Calculated properties

1. 2H-chromium disulfide, Bi-for-Cr substitution, 1 out of 8: DFT (LDA) net spin magnetization integrated over the cell 0.943 μB, max. atomic spin moment ms 0.340 μB
2. CaTi2O4 [Cmcm], Ba substituting for Ca, 25% Ba: DFT-HSE06 (remark: doubtful: the cell isn't fully relaxed) mean density of states in a window of roughly ±0.4 eV centred on EF 0.038 states/eV per atom